Computed values

A Zn atom (bonded to 5 O; to 4 O without the defect; 2.60 Å from the defect) at an O vacancy holding one H (charge +1; as H on metal; the missing O was bonded to 1 In, 1 Ga and 2 Zn; nearest metals Ga at 1.9 Å, In at 2.3 Å, Zn at 2.6 Å, Zn at 3.1 Å and In at 3.6 Å) in a-InGaZnO₄ was studied in HSE06 on r2SCAN geometries (remark: such values missed their lab check; a learned potential made the glass; includes a lasting rearrangement of the glass; the sign means little, as η is near 1), where its quadrupole coupling C_Q of ⁶⁷Zn equals -30.9 MHz.